First-principles data

OFR2 gives Hf₅Mo₅Ge₆ [No. 150] a density of states N(E) averaged over approximately EF ± 0.4 eV of 0.663 states/eV per atom.

DFT (r2SCAN) gives neutral lanthanum on the aluminum site (La(Al)) (site 2 of 4) in LaCu₄Al₈ [No. 71] (26-atom cell) a density of states N(E) averaged over approximately EF ± 0.4 eV of 0.339 states/eV per atom.

vdW-DF2 gives a neutral vacant platinum site (Va(Pt)) (6-fold site) in Sr₂CaPt₈Pd [No. 12] (36-atom cell) a density of states N(E) averaged over approximately EF ± 0.4 eV of 0.590 states/eV per atom.

DFT-PBEsol predicts that phosphorus replacing sulfur (P(S)) (4-fold site) in TiVS₃ [No. 11] (1 in 18) (remark: doubtful: it relaxed to a cell whose proportions differ from the given one's by over 8%) has a density of states N(E) averaged over approximately EF ± 0.4 eV of 0.594 states/eV per atom.